compound & symmetry & functional & heat of formation [eV per atom] \\
\hline
stannite copper cadmium tin selenide & I-42m, No. 121 & LDA & -0.3 \\
InVO4 & Cmcm & BEEF-vdW & -2.1 \\